In3Bi in I4/mmm by r2SCAN+rVV10 -> states at the Fermi level 0.43 per eV per atom
tetragonal Pd4Pt4In in I4/mmm by r2SCAN -> states at the Fermi level 1.00 per eV per atom
monoclinic Ca3Mg2Zn2 in C2/m by r2SCAN -> states at the Fermi level 0.64 per eV per atom
Y10RuIn3 in P63/mmc by r2SCAN -> states at the Fermi level 0.77 per eV per atom
V23C6 in Fm-3m by r2SCAN -> states at the Fermi level 0.81 per eV per atom
tetragonal PdPt3 in I4/mmm by r2SCAN -> states at the Fermi level 1.41 per eV per atom
tetragonal ZnIn9Bi2 in P4/mmm by r2SCAN -> states at the Fermi level 0.45 per eV per atom
Fe2Pd2Au in C2/m by r2SCAN -> states at the Fermi level 0.50 per eV per atom
monoclinic La4BiSb2P in P2/m by r2SCAN+rVV10 -> states at the Fermi level 0.068 per eV per atom
rhombohedral Rb2Ni3InF12 in R-3m by r2SCAN+U -> states at the Fermi level 0.024 per eV per atom
tetragonal Hf4Ru5Sn in P4/mmm by r2SCAN -> states at the Fermi level 0.13 per eV per atom
tetragonal CoPt5Cu4 in P4/mmm by r2SCAN -> states at the Fermi level 0.65 per eV per atom
monoclinic Sc4Bi2SbAs in P2/m by r2SCAN+rVV10 -> states at the Fermi level 0.16 per eV per atom
tetragonal Ti12IrIn3 in P4/mmm by r2SCAN -> states at the Fermi level 0.76 per eV per atom
WRhPd in Cmcm by r2SCAN -> states at the Fermi level 0.59 per eV per atom
orthorhombic SrIr5Zn7 in Imm2 by r2SCAN -> states at the Fermi level 0.46 per eV per atom
tetragonal Ba2MgZn4Si3 in P-4m2 by r2SCAN -> states at the Fermi level 0.26 per eV per atom
orthorhombic Lu2ReC2 in Pnma by r2SCAN -> states at the Fermi level 0.32 per eV per atom
Ca6CuAg2 in Immm by r2SCAN -> states at the Fermi level 0.82 per eV per atom
orthorhombic Sr3In3Sn2 in Cmcm by r2SCAN -> states at the Fermi level 0.50 per eV per atom
orthorhombic Ni5Cu in Cmmm by r2SCAN -> states at the Fermi level 1.18 per eV per atom
orthorhombic Sr3Zn2Ge3 in Cmcm by r2SCAN -> states at the Fermi level 0.042 per eV per atom
rhombohedral KSn2P2 in R-3m by r2SCAN+rVV10 -> states at the Fermi level 0.29 per eV per atom
hexagonal Hf3Pt3Zn2 in P6_3/mcm by r2SCAN -> states at the Fermi level 0.59 per eV per atom